Calculated properties

Formula	System	Functional	Remark	Result
the gas-phase reaction SbH2(NH2) → SbH + NH3	-	CCSD(T)//PBE0-D3(BJ)	not checked against measurements; the products need a change of spin	one-step enthalpic barrier at 298 K 186.8 kJ mol⁻¹
gas-phase reaction Al(C2H5)2Cl → AlH(C2H5)Cl + C2H4	-	r2SCAN-D4//PBE0-D3(BJ)	the same calculation in ωB97M-V missed its lab check on main-group barriers; the saddle lies below the separated products	enthalpy barrier at 298 K for one step 120.8 kJ mol⁻¹
gas-phase oxygen transfer MoCp2 + N2O → MoOCp2 + N2	-	ωB97M-V//ωB97X-D3(BJ)	this method missed its lab check on activation energies	enthalpy barrier at 298 K with respect to the free reactants on the triplet potential energy surface 4.3 kJ mol⁻¹
gas-phase reaction SiMe4 + HF → SiMe3F + CH4	-	PBE0-D3(BJ)	not checked against measurements; the barrier from the reactants' complex may be much higher	HTS − ΣH(separated reactants) at 298 K, one step 138.3 kJ mol⁻¹; activation entropy at 298 K and 1 bar for a single step, relative to separated reactants -131 J/(mol K)
gas-phase reaction GaEt3 + H2O → GaEt2(OH) + C2H6	-	ωB97M(2)//PBE0-D3(BJ)	not checked against measurements; the barrier from the reactants' complex may be much higher	HTS − ΣH(separated reactants) at 298 K, one step 44.0 kJ mol⁻¹
the gas-phase reaction Rh(EtCp)(chd) → Rh(cyclo[CH2CHCHCHCHCH]) + EtCpH	EtCpH: 1-ethylcyclopentadiene, chd: 1,3-cyclohexadiene	PBE0-D3(BJ)	the same calculation in ωB97M-V missed its lab check on main-group barriers; the saddle lies below the separated products	enthalpy barrier at 298 K for one step 280.8 kJ mol⁻¹; activation entropy of an individual reaction step at 298 K and 1 bar 0 J/(mol K)
gas-phase reaction GeCl4 + H2O → GeCl3(OH) + HCl	-	PBE0-D3(BJ)	not checked against measurements; the barrier from the reactants' complex may be much higher	HTS − ΣH(separated reactants) at 298 K, one step 85.1 kJ mol⁻¹; activation entropy at 298 K and 1 bar for a single step, relative to separated reactants -134 J/(mol K)
gas-phase reaction cyclo[CH(SiI3)CHCHCHCH] → cyclo[C(SiI2)CHCHCHCH] + HI	-	CCSD(T)//PBE0-D3(BJ)	the same calculation in ωB97M-V missed its lab check on main-group barriers	enthalpy barrier at 298 K for one step 272.6 kJ mol⁻¹
gas-phase reaction Ir(acac) + H₂O → IrH(acac)(OH)	acac: acetylacetonate	PW6B95-D3(BJ)//ωB97X-D3(BJ)	the same calculation in ωB97M-V missed its lab check on activation energies	enthalpic barrier at 298 K from infinitely separated reactants along the singlet reaction path -56.9 kJ mol⁻¹
gas-phase reaction Ru(C6H6) + Si(OH)(NH2)3 → RuH(OSi(NH2)3)(C6H6)	second reactant: a molecular model of a silanol on nitride; surface modeled: silicon nitride	PW6B95-D3(BJ)//ωB97X-D3(BJ) (ωB97X-V for some structures)	not checked against measurements; another of the model's groups binds in the highest saddle, which may lie too low	enthalpy barrier at 298 K with respect to the free reactants on the triplet potential energy surface 2.2 kJ mol⁻¹
gas-phase reaction InH2Et → InH + C2H6	-	PBE0-D3(BJ)	not checked against measurements	one-step enthalpic barrier at 298 K 221.7 kJ mol⁻¹; one-step entropy change on activation at 298 K and 1 bar 3 J/(mol K)
the gas-phase reaction GaH2Et → GaH3 + C2H4	-	r2SCAN-D4//PBE0-D3(BJ)	the same calculation in ωB97M-V missed its lab check; the saddle lies below the separated products	one-step enthalpic barrier at 298 K 116.6 kJ mol⁻¹